| formula | symmetry | case | functional | result | expt. |
|---|---|---|---|---|---|
| Sc₆NiPd₂Zn₃ | Cmmm, no. 65 | - | AM05 | electronic DOS in a window of about ±0.4 eV centered on the Fermi energy 0.738 states/eV per atom | - |
| Nb₄B₂SnO | P6̄m2, no. 187 | - | r2SCAN | E_form -0.86 eV/atom | - |
| GaBNP | P3m1, no. 156 | -4.5% biaxial strain in the (10-10) plane | vdW-DF-cx | average volume per atom 11.2 Å^3/atom | - |
| Ba₂SrCaSe₄ | P2/m, no. 10 | - | AM05 | E_form -2.01 eV/atom | - |
| Mg₃Cu₂ | P3̄m1, no. 164 | - | mBEEF | average volume per atom 17.8 Å^3/atom | - |
| AuNiO₂ | R3̄m, no. 166 | - | HSE06 | electronic DOS in a window of about ±0.4 eV centered on the Fermi energy 0.222 states/eV per atom; spin polarisation in the vicinity of the Fermi level 65.91 %; largest local magnetic moment (spin contribution) 1.225 Bohr magnetons | - |
| Y2NBi | P4/nmm | - | MACE-MPA-0 (machine-learned potential) | average volume per atom 23.3 Å^3/atom | - |
| Ge₅Si₂C | P3m1, no. 156 | +1.5% uniaxial strain along [11-20], other dimensions held | r2SCAN | average nearest-neighbor distance 2.235 Å; minimum first-shell distance around Ge 2.260 Å; maximum first-shell bond length around germanium 2.469 Å | - |
| cubic antiperovskite Mg₃NAs | - | at 2.5 GPa | r2SCAN | average volume per atom 14.4 Å^3/atom | - |
| Ti₂Co₂Al | Immm, no. 71 | - | PET-OMat-S (machine-learned potential) | modulus of rigidity (Hill average) 50.32 GPa; VRH Young's modulus 136.0 GPa; Hill-averaged Poisson ratio 0.351; longitudinal sound velocity vl (polycrystalline) 6.170 km s⁻¹; isotropic aggregate VS 2.953 km s⁻¹; elastic Debye temperature θD 411.7 K | - |
| ZnS | R3m, no. 160 | - | DSH+SOC | calculated energy gap 4.00 eV | ZnS (phase not stated): band gap = 3.66 eV (300 K, direct) |
| AgAlSe₂ | P4̄m2, no. 115 | -1.5% biaxial strain in the (001) plane | PBEsol | strain energy 2.111 meV per atom; mean in-plane stress (negative in compression) -0.929 GPa | - |